r²SCAN gives a neutral O vacancy in Ba2ZnWO6 (space group Fm-3m) (40-atom cell, from the pure elements) a ΔEf of 5.70 eV.